First-principles data

* Cr₅Ir (space group Cmmm): r2SCAN partial DOS of Cr 3d states at E_F per eV and Cr atom 0.52, partial DOS of Ir 5d states at E_F per eV and Ir atom 0.80
* As₂SbSn₄ (space group I-42m): r2SCAN+rVV10 (remark: metallic, and in good metals electrons carry most of the heat) B/G 5.61, longitudinal speed of sound 2.85 km s⁻¹, shear wave velocity 1.08 km s⁻¹, average sound velocity 1.23 km s⁻¹, Debye temperature T_D 118 K, minimal lattice thermal conductivity (k_min) 0.29 W/mK
* K2Cu2OsO6 (space group R-3m): r2SCAN+U V_zz(K) 0.22 ×10²¹ V/m², asymmetry parameter of the electric field gradient at K 0.00, magnitude of C_Q(K) 0.324 MHz, K NQR frequency ν_NQR (highest line) 0.162 MHz, V_zz(Cu) 10.9 ×10²¹ V/m², asymmetry parameter of the electric field gradient at Cu 0.00
* Ca3Ag4Al7 (space group C2/m): r2SCAN DOS(E_F) 0.36 per eV per atom